Computed values

[ωB97M-V//ωB97X-D3(BJ)] gaseous OsO2Cl⁺, cation of: chlorodioxoosmium: spin multiplicity of the lowest electronic state = 1
[r²SCAN+rVV10] bare C54-TiSi2(001), tetrakis(dimethylamido)hafnium adsorbed on a full inhibitor layer of butylphosphonic acid (bound by BuPO3H2 → PC4H10O3* + H*; 3.8 per nm²), 1.57 nm² cell (remark: the slab has a lower form): closest approach of the molecule's H to any inhibitor O atom = 2.46 Å, h(Hf) of the precursor above the uppermost heavy atom of the unperturbed layer = 0.8 Å, net Bader charge of the adsorbed molecule = 0.02 e
[r²SCAN+rVV10] amorphous TiO2 surface bearing 4.1 OH groups per nm², TiCl4 adsorbed on a full inhibitor layer of aniline (bound by aniline + OH* → C6H6N* + H2O; 2.7 per nm²), less one molecule per cell,, cell footprint 1.46 nm² (remark: one patch of a glass that a learned potential made): minimum interatomic distance between Cl of the adsorbed molecule and Ti of the substrate surface = 2.56 Å, closest approach of the molecule's Ti to any inhibitor N atom = 2.18 Å, minimum interatomic distance between Ti of the adsorbed molecule and O of the substrate surface = 2.03 Å, h(Ti) of the precursor above the uppermost heavy atom of the unperturbed layer = -2.6 Å, net Bader charge of the adsorbed molecule = -0.19 e
[PW6B95-D3(BJ)//ωB97X-D3(BJ)] reactant complex of the gas-phase protolysis Cu(iPr-amd) + HCOOH → Cu(HCOO) + HiPr-amd, singlet; HiPr-amd: N,N'-diisopropylacetamidine, iPr-amd: N,N'-diisopropylacetamidinate (remark: not checked against measurements): 298 K enthalpy referenced to the isolated reactants = -69.3 kJ mol⁻¹
[transition-state theory on optB88-vdW//r²SCAN+rVV10] amorphous HfO2 with 6.7 OH per nm², tetrakis(dimethylamido)hafnium adsorbed on a full inhibitor layer of hexamethyldisilazane (bound by SiMe3(NHSiMe3) + H* → SiC3H9* + SiC3H11N; 2.5 per nm²), 1.19 nm² cell, gas at 10 Pa (remark: not checked against measurements; one patch of a glass that a learned potential made; with estimated vibrations): base-10 logarithm of the equilibrium fractional coverage of the intact adsorbate at 250 °C, without reactions = -5.7
[optB88-vdW//rev-vdW-DF2] Cl loss from cyclic CH(SiCl)CHCHCHCH* to cyclic CH(Si)CHCHCHCH* and adsorbed Cl on Si-terminated TaSi2(10-12) (remark: not checked against measurements): surface reaction energy ΔE, each adsorbate in its own cell = -0.45 eV
[r²SCAN+rVV10] Ir(111), with a quarter layer of O in fcc hollows (2×2), F atom (in C4F5; bonded to C; F-C 1.37 Å; one of 4 alike) of reacted hexafluorobutadiene (split into F (on Ir) and C4F5 (on Ir and O)), coverage 0.98 per nm² (remark: other products may be lower): vertical position with respect to the top non-H surface atom prior to adsorption = 1.5 Å
[r²SCAN+rVV10] antipolar orthorhombic (Pbca) HfO2 doped with 6.25 cat.% Al, charge-compensated by oxygen vacancies on 1.56% of the O sites, -2% biaxial strain relative to the polar phase's (111) plane, lowest-energy orientation for this phase, one Hf30Al2O63 SQS cell: average QTAIM atomic charge of Al = 2.60 e, average QTAIM atomic charge of Hf = 2.72 e, average QTAIM atomic charge of O = -1.38 e